DFT-r2SCAN predicts that Ta6Ga5 (P6_3/mmc) has a bare intraband plasma frequency ħω_p of 2.86 eV, a lowest unscreened intraband plasma energy over electric-field directions of 2.67 eV, an energy of the lowest-lying plasmon of 19.47 eV, a solar-weighted absorptance of an optically thick sample of 46 %, a T_vis of a 10 nm film of 22 % and a width of the photon-energy range with hyperbolic dispersion of 0.00 eV. DFT-r2SCAN predicts that NiAuAl (I4mm) has a bare intraband plasma frequency ħω_p of 6.84 eV, a lowest unscreened intraband plasma energy over electric-field directions of 6.18 eV, an energy of the lowest-lying plasmon of 14.40 eV, a LSPR quality factor −ε′/ε″ (λ = 633 nm) of 0.80, a solar-weighted absorptance of an optically thick sample of 35 % and a T_vis of a 10 nm film of 41 %.